Computed values

An O atom (bonded to 1 In and 2 Ga; to 2 In and 2 Ga without the defect; 3.35 Å from the defect) at an O vacancy (charge +2; the missing O was bonded to 3 Ga; nearest metals Ga at 1.7 Å, Ga at 2.1 Å, Ga at 2.7 Å, Ga at 2.7 Å and In at 3.3 Å) in non-crystalline InGaZnO4 formed by cooling at 3 kelvin per picosecond was studied in LAK on r2SCAN geometries (remark: such values missed their lab check; a learned potential made the glass; includes a lasting rearrangement of the glass), where its ¹⁷O NMR quadrupolar coupling parameter C_Q equals 3.18 MHz. Within HSE06 on r2SCAN geometries, an O atom (bonded to 1 In, 1 Ga and 1 Zn; 2.86 Å from the defect) at an O vacancy holding one H (charge -1; as H on metal; the missing O was bonded to 1 Ga and 3 Zn; nearest metals Ga at 1.7 Å, Zn at 2.0 Å, Zn at 2.7 Å, Zn at 3.1 Å and Zn at 3.2 Å) in amorphous In-Ga-Zn-O (In:Ga:Zn = 1:3:6) (remark: such values missed their lab check; a learned potential made the glass; it may ionize in a larger cell; metals trap two of the electrons, and in HSE06 such forms are almost never as stable as charge +1) is found to have a ¹⁷O NMR quadrupolar coupling parameter C_Q of 5.69 MHz. Within HSE06 on r2SCAN geometries, an O atom (bonded to 2 Ga and 1 Zn; 3.82 Å from the defect) at interstitial H (charge -1; as a hydroxyl; nearest metals Ga at 2.4 Å, Zn at 2.4 Å, Ga at 2.7 Å, Ga at 2.8 Å and Ga at 2.8 Å) in amorphous Ga-Zn oxide (Ga:Zn = 1:1) (remark: such values missed their lab check; a learned potential made the glass; metals trap two of the electrons, and in HSE06 such forms are almost never as stable as charge +1; includes a lasting rearrangement of the glass) is found to have a ¹⁷O NMR quadrupolar coupling parameter C_Q of 3.97 MHz. Within r2SCAN meta-GGA, an O atom (bonded to 1 Ga and 2 Zn; 3.57 Å from the defect) at interstitial H (charge -1; as a hydroxyl; nearest metals Ga at 2.3 Å, Zn at 2.4 Å, Ga at 2.7 Å, Ga at 2.8 Å and Zn at 2.9 Å) in amorphous GaZnO_x (Ga/Zn = 1/2) (remark: such values missed their lab check; a learned potential made the glass; metals trap two of the electrons, and in HSE06 such forms are almost never as stable as charge +1) is found to have a ¹⁷O NMR quadrupolar coupling parameter C_Q of 4.42 MHz and an electric-field-gradient (EFG) asymmetry η of 0.83. Within LAK on r2SCAN geometries, an O atom (bonded to 3 In and 1 Zn; 3.91 Å from the defect) at interstitial H (charge -1; as H on metal; nearest metals In at 1.8 Å, In at 2.6 Å, In at 2.7 Å, In at 3.0 Å and In at 3.1 Å) in amorphous In-Zn oxide (In:Zn = 5:1) (remark: such values missed their lab check; a learned potential made the glass; usually not the lowest form at this charge) is found to have a ¹⁷O NMR quadrupolar coupling parameter C_Q of -2.50 MHz. An O atom (bonded to 3 In and 1 Zn; to 2 In and 2 Zn without the defect; 2.56 Å from the defect) at interstitial H (charge -1; as a hydroxyl; nearest metals Zn at 2.4 Å, Zn at 2.5 Å, In at 2.6 Å, In at 2.6 Å and In at 2.8 Å) in amorphous In-Zn oxide (In:Zn = 1:2) was studied in HSE06 on r2SCAN geometries (remark: such values missed their lab check; a learned potential made the glass; it may ionize in a larger cell; metals trap two of the electrons, and in HSE06 such forms are almost never as stable as charge +1; includes a lasting rearrangement of the glass), where its ¹⁷O NMR quadrupolar coupling parameter C_Q equals 1.75 MHz. Within HSE06 on r2SCAN geometries, an O atom (bonded to 3 In and 1 Ga; 3.91 Å from the defect) at interstitial H (charge -1; as H on metal; nearest metals Zn at 1.7 Å, Zn at 1.8 Å, In at 2.4 Å, In at 3.2 Å and Ga at 3.2 Å) in amorphous In-Ga-Zn-O (In:Ga:Zn = 4:2:3) (remark: such values missed their lab check; a learned potential made the glass; usually not the lowest form at this charge; includes a lasting rearrangement of the glass; the sign means little, as η is near 1) is found to have a ¹⁷O NMR quadrupolar coupling parameter C_Q of 1.66 MHz. Within HSE06 on r2SCAN geometries, an O atom (bonded to 2 In and 1 Ga at 1.82 to 2.09 Å) in amorphous In-Ga-Zn-O (In:Ga:Zn = 1:1:2) (defect-free, quenched sample 5) (remark: such values missed their lab check; a learned potential made the glass) is found to have a ¹⁷O NMR quadrupolar coupling parameter C_Q of 5.64 MHz. An O atom (bonded to 1 Ga and 3 Zn; 3.39 Å from the defect) at an O vacancy (charge +2; the missing O was bonded to 1 Ga and 2 Zn; nearest metals Zn at 2.4 Å, Zn at 2.5 Å, Ga at 2.7 Å, In at 2.9 Å and Ga at 3.4 Å) in amorphous In-Ga-Zn-O (In:Ga:Zn = 5:1:3) was studied in HSE06 on r2SCAN geometries (remark: such values missed their lab check; a learned potential made the glass; the sign means little, as η is near 1), where its ¹⁷O NMR quadrupolar coupling parameter C_Q equals -1.93 MHz. Within LAK on r2SCAN geometries, an O atom (of a hydroxyl; neighbours In at 2.24 Å (which has 5 O), In at 2.33 Å (6 O), In at 2.37 Å (6 O), Zn at 2.49 Å (5 O); H at 0.972 Å; 0.97 Å from the defect) at interstitial H (charge +1; as a hydroxyl; nearest metals Zn at 2.5 Å, In at 2.7 Å, Zn at 2.7 Å, In at 2.8 Å and Zn at 2.8 Å) in amorphous In-Ga-Zn oxide (In:Ga:Zn = 3:1:1) (remark: such values missed their lab check; a learned potential made the glass) is found to have a ¹⁷O NMR quadrupolar coupling parameter C_Q of -7.31 MHz and an electric-field-gradient (EFG) asymmetry η of 0.19. An O atom (bonded to 2 In, 1 Ga and 1 Zn; 3.84 Å from the defect) at an O vacancy (charge 0; the missing O was bonded to 1 In and 2 Ga; nearest metals Ga at 1.2 Å, In at 1.9 Å, Ga at 2.1 Å, Ga at 3.3 Å and Zn at 3.4 Å) in amorphous In-Ga-Zn oxide (In:Ga:Zn = 2:1:2) was studied in r2SCAN meta-GGA (remark: such values missed their lab check; a learned potential made the glass; it may ionize in a larger cell), where its ¹⁷O NMR quadrupolar coupling parameter C_Q equals 3.19 MHz and its electric-field-gradient (EFG) asymmetry η equals 0.38. An O atom (of a hydroxyl; neighbours Ga at 1.88 Å (which has 5 O), In at 2.21 Å (6 O); H at 0.971 Å; 0.97 Å from the defect) at interstitial H (charge +1; as a hydroxyl; nearest metals Ga at 2.4 Å, In at 2.4 Å, Zn at 2.5 Å, Ga at 2.6 Å and Ga at 2.9 Å) in amorphous In-Ga-Zn-O (In:Ga:Zn = 2:3:1) was studied in HSE06 on r2SCAN geometries (remark: such values missed their lab check; a learned potential made the glass; the sign means little, as η is near 1), where its ¹⁷O NMR quadrupolar coupling parameter C_Q equals 7.04 MHz and its electric-field-gradient (EFG) asymmetry η equals 0.82. Within HSE06 on r2SCAN geometries, an O atom (bonded to 2 In and 1 Zn; to 2 In and 2 Zn without the defect; 1.61 Å from the defect) at interstitial H (charge +1; as a hydroxyl; nearest metals Zn at 2.4 Å, Zn at 2.4 Å, In at 2.5 Å, Zn at 2.8 Å and In at 2.9 Å) in amorphous In-Ga-Zn oxide (In:Ga:Zn = 5:1:6) (remark: such values missed their lab check; a learned potential made the glass) is found to have a ¹⁷O NMR quadrupolar coupling parameter C_Q of 3.59 MHz. An O atom (bonded to 3 Ga at 1.84 to 1.93 Å) (the higher in coupling of 2 such) in amorphous In-Ga-Zn-O (In:Ga:Zn = 1:2:1) (defect-free, quenched sample 3) was studied in r2SCAN with semicore states (remark: such values missed their lab check; a learned potential made the glass), where its ¹⁷O NMR quadrupolar coupling parameter C_Q equals 5.93 MHz. An O atom (bonded to 1 In and 3 Zn at 1.96 to 2.17 Å) in amorphous InZnO_x (In/Zn = 1/1) (defect-free, quenched sample 2) was studied in LAK on r2SCAN geometries (remark: such values missed their lab check; a learned potential made the glass; the sign means little, as η is near 1), where its ¹⁷O NMR quadrupolar coupling parameter C_Q equals 2.15 MHz. Within LAK on r2SCAN geometries, an O atom (bonded to 1 In and 3 Zn; 3.59 Å from the defect) at an O vacancy (charge 0; the missing O was bonded to 2 In, 1 Ga and 1 Zn; nearest metals In at 1.9 Å, In at 2.2 Å, Ga at 2.4 Å, Zn at 3.0 Å and Zn at 3.4 Å) in amorphous In-Ga-Zn oxide (In:Ga:Zn = 2:1:3) (remark: such values missed their lab check; a learned potential made the glass; includes a lasting rearrangement of the glass) is found to have a ¹⁷O NMR quadrupolar coupling parameter C_Q of -1.76 MHz. An O atom (bonded to 3 Ga; to 4 Ga without the defect; 3.52 Å from the defect) at interstitial H (charge -1; as a hydroxyl; nearest metals Ga at 2.0 Å, Ga at 2.5 Å, Ga at 2.5 Å, Ga at 3.1 Å and Ga at 3.7 Å) in amorphous Ga2O3 was studied in r2SCAN meta-GGA (remark: such values missed their lab check; a learned potential made the glass; metals trap two of the electrons, and in HSE06 such forms are almost never as stable as charge +1), where its ¹⁷O NMR quadrupolar coupling parameter C_Q equals 3.89 MHz and its electric-field-gradient (EFG) asymmetry η equals 0.70. Within HSE06 on r2SCAN geometries, an O atom (bonded to 3 In; 3.13 Å from the defect) at an O vacancy holding one H (charge -1; as H on metal; the missing O was bonded to 2 In, 1 Ga and 1 Zn; nearest metals Ga at 2.1 Å, In at 2.1 Å, Zn at 2.4 Å, In at 2.5 Å and In at 3.6 Å) in amorphous In-Ga-Zn-O (In:Ga:Zn = 3:2:1) (remark: such values missed their lab check; a learned potential made the glass; metals trap two of the electrons, and in HSE06 such forms are almost never as stable as charge +1; includes a lasting rearrangement of the glass) is found to have a ¹⁷O NMR quadrupolar coupling parameter C_Q of 4.79 MHz. Within r2SCAN meta-GGA, an O atom (bonded to 2 Ga and 1 Zn; 2.78 Å from the defect) at interstitial H (charge -1; as H on metal; nearest metals Zn at 1.6 Å, In at 2.1 Å, Ga at 2.4 Å, Ga at 3.1 Å and Ga at 3.2 Å) in amorphous In-Ga-Zn-O (In:Ga:Zn = 1:3:2) (remark: such values missed their lab check; a learned potential made the glass; usually not the lowest form at this charge; includes a lasting rearrangement of the glass) is found to have a ¹⁷O NMR quadrupolar coupling parameter C_Q of 4.46 MHz and an electric-field-gradient (EFG) asymmetry η of 0.79. An O atom (bonded to 4 In; 3.25 Å from the defect) at an O vacancy holding one H (charge +1; as H on metal; the missing O was bonded to 3 In; nearest metals In at 2.3 Å, In at 2.7 Å, In at 2.8 Å, In at 2.8 Å and In at 3.6 Å) in amorphous In2O3 was studied in LAK on r2SCAN geometries (remark: such values missed their lab check; a learned potential made the glass), where its ¹⁷O NMR quadrupolar coupling parameter C_Q equals 4.04 MHz. An O atom (bonded to 1 In and 3 Zn; 3.57 Å from the defect) at interstitial H (charge -1; as H on metal; nearest metals Zn at 1.8 Å, In at 1.8 Å, Ga at 2.3 Å, Zn at 2.6 Å and In at 3.5 Å) in amorphous In-Ga-Zn-O (In:Ga:Zn = 3:1:2) was studied in HSE06 on r2SCAN geometries (remark: such values missed their lab check; a learned potential made the glass; usually not the lowest form at this charge), where its ¹⁷O NMR quadrupolar coupling parameter C_Q equals -3.99 MHz. Within r2SCAN meta-GGA, an O atom (bonded to 2 In and 1 Ga; 3.06 Å from the defect) at an O vacancy holding one H (charge +1; as H on metal; the missing O was bonded to 2 In and 1 Ga; nearest metals In at 1.9 Å, In at 2.1 Å, Ga at 2.6 Å, Ga at 3.1 Å and Ga at 3.3 Å) in amorphous In-Ga oxide (In:Ga = 2:1) (remark: such values missed their lab check; a learned potential made the glass) is found to have a ¹⁷O NMR quadrupolar coupling parameter C_Q of 6.15 MHz and an electric-field-gradient (EFG) asymmetry η of 0.30. An O atom (bonded to 3 In and 1 Ga; 2.89 Å from the defect) at interstitial H (charge -1; as a hydroxyl; nearest metals In at 2.4 Å, Zn at 2.5 Å, In at 2.5 Å, In at 2.8 Å and In at 2.9 Å) in amorphous In-Ga-Zn-O (In:Ga:Zn = 4:1:1) was studied in HSE06 on r2SCAN geometries (remark: such values missed their lab check; a learned potential made the glass; metals trap two of the electrons, and in HSE06 such forms are almost never as stable as charge +1; includes a lasting rearrangement of the glass), where its ¹⁷O NMR quadrupolar coupling parameter C_Q equals 1.75 MHz. Within HSE06 on r2SCAN geometries, an O atom (bonded to 2 In, 1 Ga and 1 Zn; 2.97 Å from the defect) at an O vacancy (charge +2; the missing O was bonded to 1 In and 3 Zn; nearest metals Zn at 2.0 Å, Zn at 2.3 Å, In at 2.4 Å, Zn at 2.6 Å and Zn at 3.3 Å) in amorphous In-Ga-Zn-O (In:Ga:Zn = 1:1:4) (remark: such values missed their lab check; a learned potential made the glass) is found to have a ¹⁷O NMR quadrupolar coupling parameter C_Q of 2.60 MHz.